| Compound | Space group | Method | Result |
|---|---|---|---|
| CaLa2ZrO6 | Ibca | DFT (r2SCAN) | atomic volume 16.1 Å3/atom |
| LaRuIrSi2 (001) | I-4m2 | DFT (PBEsol) | electron work function 2.13 eV |